{"compound": "SrHfO3 (strontium hafnate)", "space_group": "R-3c", "system": "neutral vacancy on the hafnium sublattice, 30-site supercell", "experimental value": "undoped SrHfO3 (cubic perovskite, Pm-3m): band gap 6.1 eV", "method": "r2SCANh", "remark": "doubtful: the cell's symmetry or starting geometry may have kept it from a lower structure", "theoretical widest gap in the density of states around E_F [eV]": 4.416, "theoretical electronic gap between occupied and empty levels [eV]": 0.000, "highest spin moment of any atom [μB]": 0.505}